[GGA-PBEsol] PdTl5Pb2 (I4/m): net spin moment = 0.00 μB per atom
[r²SCAN+rVV10] BaSe11O23 (Pm): net spin moment = 0.00 μB per atom
[r²SCAN] Ni3PtH (Pm-3m): net spin moment = 0.40 μB per atom
[r²SCAN] NpPtGa (P213) (remark: the magnetic order is undecided): net spin moment = 0.00 μB per atom
[r²SCAN] B2 TiOs (Pm-3m): net spin moment = 0.00 μB per atom
[r²SCAN] Y2NiWO7 (Imma) (remark: the magnetic order is undecided): net spin moment = 0.18 μB per atom
[GGA-PBE] AgBaSmSe3 (Cmcm) (remark: 4f moments left out): net spin moment = 0.00 μB per atom
[r²SCAN] MgB2O4 (I-4): net spin moment = 0.00 μB per atom